Calculated properties

[DFT-r2SCAN] SrCoPH (space group P4/nmm): perceptual lightness L* = 63, colour parameter a* = 5, b* value = 4, CIE 1976 a,b chroma = 6
[DFT-r2SCAN] Sc2TiAl (space group No. 123): perceptual lightness L* = 78, colour parameter a* = 3, b* value = 6, CIE 1976 a,b chroma = 7
[DFT-r2SCAN] La2Au3Zn6 (space group No. 189): perceptual lightness L* = 83, colour parameter a* = 3, b* value = 4, CIE 1976 a,b chroma = 4
[DFT-r2SCAN] Hf4Ni3Al16 (space group No. 123): perceptual lightness L* = 79, colour parameter a* = 0.00, b* value = 1, CIE 1976 a,b chroma = 1
[DFT-r2SCAN] Y2Mg3 (space group P4/mmm): perceptual lightness L* = 82, colour parameter a* = 1, b* value = 2, CIE 1976 a,b chroma = 2
[DFT-r2SCAN] MgIn5Ga (space group No. 123): perceptual lightness L* = 95, colour parameter a* = -1, b* value = 1, CIE 1976 a,b chroma = 1
[DFT-r2SCAN] TiCuAu2 (space group No. 59): perceptual lightness L* = 74, colour parameter a* = 3, b* value = -1, CIE 1976 a,b chroma = 3
[DFT-r2SCAN] TiRhCuGa (space group F-43m): perceptual lightness L* = 76, colour parameter a* = 3, b* value = 4, CIE 1976 a,b chroma = 5
[DFT-r2SCAN] CaMgCd4 (space group No. 12): perceptual lightness L* = 89, colour parameter a* = 0.00, b* value = -1, CIE 1976 a,b chroma = 1
[DFT-r2SCAN] Sc6Si2SbSe3 (space group No. 12): perceptual lightness L* = 69, colour parameter a* = 4, b* value = 1, CIE 1976 a,b chroma = 4
[DFT-r2SCAN] MnRhAl2 (space group No. 123): perceptual lightness L* = 78, colour parameter a* = 2, b* value = 4, CIE 1976 a,b chroma = 4
[DFT-r2SCAN] Ba2Ge3Si (space group No. 69): perceptual lightness L* = 71, colour parameter a* = -1, b* value = 1, CIE 1976 a,b chroma = 1